Q: What does binary-encounter-Bethe (BEB) theory on Hartree-Fock orbitals with an ωB97M-V threshold give for gaseous GaMe(NHMe) (name: methyl(methylamido)gallium) (remark: not checked against measurements)?
A: The Maxwellian-averaged ionization rate coefficient at an electron temperature of 2 eV is 6.1e-16 m³/s, the Maxwellian-averaged ionization rate coefficient at an electron temperature of 3 eV is 3.5e-15 m³/s, the Maxwellian-averaged ionization rate coefficient at an electron temperature of 5 eV is 1.8e-14 m³/s and the Maxwellian-averaged ionization rate coefficient at an electron temperature of 10 eV is 8.4e-14 m³/s.

Task: estimate the rev-vdW-DF2 result for the cyclo[CH2CH2CHCHCH2CHCHCH] ring adsorbed on Si-terminated PtSi(011) (b < a < c setting) (remark: the surface itself rearranges).
Answer: net charge of the adsorbed species by Bader analysis -1.69 e, ΔWF on adsorption, 1.58 nm² per adsorbate -0.65 eV and highest harmonic vibrational frequency of the adsorbate 3019 1/cm

Q: What does r²SCAN-D4//ωB97X-D3(BJ) give for gas-phase dissociative attachment (e + Ta(OH) → OH + Ta⁻) (remark: not checked against measurements; an atom's spin-orbit lowering may be too small)?
A: The thermodynamic threshold (T = 0 K) is 4.54 eV.

Task: estimate the r²SCAN result for an ordered alloy with Mn on 1 of 8 Al sites in AlN (space group P63mc) (wurtzite structure, neutral Al7MnN8 cell of symmetry P3m1, in tension along [0001], other stresses relaxed).
Answer: stored elastic energy at 15% elongation 193.2 meV atom⁻¹, stored elastic energy at 16.2% elongation 223.9 meV atom⁻¹, stored elastic energy at 16.7% elongation 235.6 meV atom⁻¹ and stored elastic energy at 17.5% elongation 254.9 meV atom⁻¹

Task: estimate the HSE06 on r²SCAN geometries result for an In atom (bonded to 4 O; 2.54 Å from the defect) at interstitial H (charge +1; as a hydroxyl; nearest metals In at 2.5 Å, In at 2.5 Å, Zn at 2.6 Å, In at 2.7 Å and In at 2.7 Å) in amorphous InGaZnO4 with a low mass density of 4.75 g cm⁻³ (remark: such values missed their lab check, which had only other elements; a learned potential made the glass).
Answer: ¹¹⁵In C_Q -286 MHz

Q: What does HSE give for C-for-S substitution in a freestanding 1T-phase ZrS2 monolayer (remark: the same atoms are lower as another defect; a lower bound, as the guest's own compounds aren't counted; not checked against measurements)?
A: The neutral formation energy, Zr-rich, with C from graphite is 2.45 eV and the neutral formation energy, S-rich, with C from graphite is 5.10 eV.

Q: What does LAK + Landauer transport give for an Ru(0001)/a-W2C/Ru(0001) sandwich with a roughly 10 Å melt-quenched W2C layer between hcp Ru electrodes (lowest-energy of 3 small samples, layers listed bottom to top, close-packed rows parallel) (remark: the same calculation in r2SCAN missed its lab check on sharp joins of pure metals; a learned potential made the glass; the film has reacted with the leads)?
A: The specific resistance is 2.37 fΩ m², the 1 − T̄ (T̄ = mean electron transmission probability) is 80.1 % and the Landauer G/A is 0.3380 ×10¹⁵ S/m².

Q: What does RPBE on r²SCAN+rVV10 geometries give for single Ir atom on suspended graphene with a one-ring pore (six C atoms removed) and O substituted at its 6 rim sites (remark: not checked against measurements; assumes that the spin changes freely)?
A: The barrier to cross the sheet from its landing position is 2.29 eV.

Q: What does ωB97M-V//ωB97X-D3(BJ) give for loss of F⁻ from gaseous IrF3(NH2)⁻ to give IrF2(NH2) (remark: not checked against measurements)?
A: The E_diss at 0 K is 3.70 eV.

Task: estimate the rev-vdW-DF2 result for a (210) slab of Al3Sc (space group Pm-3m) (outer planes as cut: Al2/AlSc/Al2/AlSc at depths of 0.0/0.9/1.8/2.7 Å) (remark: not checked against measurements).
Answer: electron work function 4.6 eV

Task: estimate the r²SCAN result for Nb_Si in α-quartz SiO2 (charge +1, atom: Si with 4 O at 1.60 to 1.66 Å, 3.3 Å from the defect).
Answer: Si Bader charge q (ground state) 3.22 e and defect-induced change in the Bader charge on silicon -0.01 e

Q: What does r²SCAN give for the bound vacancy–fluorine pair in Mo (space group Im-3m) (F neighboring 5 Mo, incl. vacancy formation, μ_F from HF with H2 as product) (remark: not checked against measurements)?
A: The solution energy without ZPE correction is 3.87 eV and the E_sol (with ZPE) is 3.80 eV.

Task: estimate the HSE result for Ga on In's site in zinc-blende InP (space group F-43m) (neutral).
Answer: Ga–P distance to the 4 nearest P neighbors 2.42 Å and stretching force constant between gallium and each of its 4 nearest phosphorus atoms 4.7 eV/Å²

Q: What does r²SCAN give for brittle cleavage along a (0001) sheet of Ca solutes occupying Ru lattice sites in Ru (space group P63/mmc) (3.95 Ca atoms/nm² (1 per 4 primitive surface cells), charge-neutral supercell, cleaved between atomic layers 2.13 Å apart, Ca on the relaxed cleavage surface)?
A: The electron work function (of the face with Ca) is 2.7 eV.

Q: What does ωB97M-V//ωB97X-D3(BJ) give for gaseous TiCl3(NEtMe) (name: trichloro(ethylmethylamido)titanium) (remark: not checked against measurements; the ion is at best metastable)?
A: The adiabatic ionisation potential (AIP) is 8.65 eV.

Q: What does r²SCAN+rVV10 give for zinc blende GaN doped with 4.17% Lu on the cation sites (fully relaxed Ga46Lu2N48 supercell, one special quasi-random structure)?
A: The crystal volume per cation-sublattice site is 23.00 Å3.

Q: What does TASK on r²SCAN geometries give for F-43m SiGe with [Ga_Si] = 1.5×10²¹ cm⁻³ (6.25% of Si sites) (ordered alloy, periodic dopants in charge state q = 0, undoped lattice parameters from r2SCAN, w/o SOC) (remark: not checked against measurements)?
A: The conduction valley offset ΔE_L from the band edge (undoped host) is 0.541 eV and the change in L-valley energy upon doping, measured from the conduction band edge is 0.016 eV.

Task: estimate the r²SCAN+rVV10 result for the reaction Ru(tmm)(CO)3 → Ru(tmm)(CO)2* + CO* (Ru(tmm)(CO)3 = tricarbonyl(trimethylenemethane)ruthenium) at a full inhibitor layer of acetylacetone (enol) (bound by Hacac → C5H7O2* + ½ H2; 2.4 per nm²), less one molecule per cell, on bare Pt(111) (1.67 nm² cell).
Answer: atoms-in-molecules (AIM) charge of the reacting Ru atom at the transition state 0.68 e and atoms-in-molecules (AIM) charge of the reacting C atom at the transition state 1.01 e

Task: estimate the ωB97M-V/SMD//B3LYP-D4 with 12 explicit outer waters and a learned potential's vibrations result for the aqueous conversion of [Hg(C2H5NO2)(OH)(H2O)]⁺ (seesaw, singlet, ligand bound by 1 amine N and 1 carboxyl O, protonated at carboxyl O) to [Hg(C2H5NO2)(OH)(H2O)2]⁺ (seesaw, singlet, ligand bound by 1 carboxyl O, protonated at amine N) (balanced by liquid water; ligand, in any protonation state: glycinate) (remark: not checked against measurements; unsure by about 10 kJ/mol).
Answer: standard-state Gibbs free energy change (25 °C) 22.0 kJ mol⁻¹

Q: What does r²SCAN+rVV10 give for the reaction Ga(CH3)3(g) → Ga(CH3)2* + CH3* (dissociative adsorption) at two atoms of one trimer (bare As and bare As) on (111)B-oriented GaAs with a clean 2×2 surface (1.66 nm² slab cell) (remark: this method missed its lab check on barriers)?
A: The activation barrier relative to the adsorbed state is 1.40 eV, the ΔE_TS with reactants at infinite separation as reference is 0.85 eV and the overall energy barrier (largest rise from any state to a later one) is 1.40 eV.

Q: What does scalar-relativistic MP2 give for an isolated pair of neutral Cd and La atoms (lowest electronic state found, relative to the separate atoms) (remark: not checked against measurements)?
A: The interatomic potential at 0.45 Å is 4892.5 eV, the interatomic potential at 0.5 Å is 3599.5 eV, the interatomic potential at 0.6 Å is 1996.0 eV, the interatomic potential at 0.7 Å is 1170.4 eV, the interatomic potential at 0.8 Å is 734.1 eV and the interatomic potential at 0.9 Å is 460.4 eV.

Q: What does r²SCAN + Kubo-Greenwood on PBEsol geometries give for randomly placed interstitial B atoms in Ir (space group Fm-3m) (5.8 per 100 lattice sites, atoms at rest, averaged over directions) (remark: not checked against measurements; spin-orbit coupling, which is left out, would probably raise it)?
A: The residual resistivity ρ_0 is 10.6 μΩ cm and the ρ_res/c (c = defect concentration) is 1.8 μΩ cm per % of sites.

Q: What does r²SCAN+SOC give for AgBiO3 (space group R-3) (r2SCAN structure) (remark: its Fermi surface is small, so slight doping could change this greatly)?
A: The areal ballistic conductance for transport normal to the (0001) plane is 0.0428 ×10¹⁵ S/m², the areal ballistic conductance for transport normal to the (10-10) plane is 0.0383 ×10¹⁵ S/m², the areal ballistic conductance for transport normal to the (11-20) plane is 0.0384 ×10¹⁵ S/m² and the areal ballistic conductance for transport normal to the (10-11) plane is 0.0394 ×10¹⁵ S/m².

Task: estimate the binary-encounter-Bethe (BEB) theory on Hartree-Fock orbitals with an ωB97M-V threshold result for gaseous SiF2(NEtMe) (name: (ethylmethylamido)difluorosilicon) (remark: not checked against measurements).
Answer: electron-impact total ionization cross section (TICS) at 70 eV 13.6 Å², electron-impact total ionization cross section (TICS) at 100 eV 13.7 Å², electron-impact total ionization cross section (TICS) at 200 eV 11.4 Å², electron-impact total ionization cross section (TICS) at 500 eV 6.99 Å² and electron-impact total ionization cross section (TICS) at 1000 eV 4.31 Å²